Calculated properties

Ta2WSi2 in P4/mbm, (100) surface, 13.1 Å film by DFT-HSE06 -> electron work function 4.55 eV
Ta2WMo3N4 in P4mm, No. 99, (110)-oriented surface, 4.2 Å film by BEEF-vdW (remark: doubtful: it includes the strain energy of another functional's geometry) -> E_surf 2.00 J m-2
CaTaNO2 in I4/mcm by DFT-PBEsol -> effective mass of electrons 0.34 m₀
Sr3Zn2Ga in P-3m1, No. 164 by DFT-r2SCAN -> V/N 29.2 Å3/atom